Simulation summary

Within r2SCAN (our DFT code), O2 on Ti(0001), with oxygen at 1/4 ML is found to have a barrier to O2 dissociation of 0.00 eV, an O2 dissociative adsorption energy E_ads of -11.9 eV and a surface work function (WF) before interaction with the incident O2 of 4.29 eV. O2 on a monolayer of Os on Ni(111) at +10% strain, with oxygen at 3/4 ML was studied in r2SCAN (VASP), where its barrier to O2 dissociation equals 0.74 eV, its O2 dissociative adsorption energy E_ads equals -2.98 eV and its surface work function (WF) before interaction with the incident O2 equals 6.14 eV. O2/Ru(0001) (θO = 1/4 ML) was studied in BEEF-vdW (Quantum ESPRESSO), where its barrier to O2 dissociation equals 0.00 eV, its O2 dissociative adsorption energy E_ads equals -4.00 eV and its surface work function (WF) before interaction with the incident O2 equals 5.40 eV. Within r2SCAN (VASP), O2 on Rh(111) with no preadsorbed species is found to have a barrier to O2 dissociation of 0.00 eV, an O2 dissociative adsorption energy E_ads of -3.81 eV and a surface work function (WF) before interaction with the incident O2 of 5.05 eV. O2 on bare Pd_ML/Ru(0001) was studied in the mean of r2SCAN and BEEF-vdW, where its barrier to O2 dissociation equals 0.62 eV, its O2 dissociative adsorption energy E_ads equals -1.09 eV and its surface work function (WF) before interaction with the incident O2 equals 5.12 eV. O2 on Au(111) with no preadsorbed species was studied in PET-MAD (a learned potential), where its barrier to O2 dissociation equals 0.061 eV and its O2 dissociative adsorption energy E_ads equals -1.38 eV. Within BEEF-vdW (Quantum ESPRESSO), O2 on Ag(111) with no preadsorbed species is found to have a barrier to O2 dissociation of 0.85 eV, an O2 dissociative adsorption energy E_ads of -0.48 eV and a surface work function (WF) before interaction with the incident O2 of 4.69 eV. Within the mean of r2SCAN and BEEF-vdW, O2 with 1/4 ML coadsorbed oxygen on a Re(0001)-supported Zn monolayer at -3.5% strain is found to have a barrier to O2 dissociation of 0.00 eV, an O2 dissociative adsorption energy E_ads of -3.49 eV and a surface work function (WF) before interaction with the incident O2 of 5.73 eV. Within the mean of r2SCAN and BEEF-vdW, O2 with 1/2 ML coadsorbed oxygen on an Os(0001)-supported Re monolayer at -4% strain is found to have a barrier to O2 dissociation of 0.21 eV, an O2 dissociative adsorption energy E_ads of -5.67 eV and a surface work function (WF) before interaction with the incident O2 of 6.05 eV. Within PET-MAD (a learned potential), O2/Zn(0001) (θO = 1/2 ML) is found to have a barrier to O2 dissociation of 0.00 eV and an O2 dissociative adsorption energy E_ads of -9.61 eV. Within r2SCAN (our DFT code), O2 on 1/2 ML O/Pt(111) under +2% lattice strain is found to have a barrier to O2 dissociation of 1.3 eV, an O2 dissociative adsorption energy E_ads of -0.622 eV and a surface work function (WF) before interaction with the incident O2 of 6.08 eV. O2 with 1/4 ML coadsorbed oxygen on a Nb(110)-supported Au monolayer at +4% strain was studied in PET-MAD (a learned potential), where its barrier to O2 dissociation equals 0.12 eV and its O2 dissociative adsorption energy E_ads equals -0.944 eV.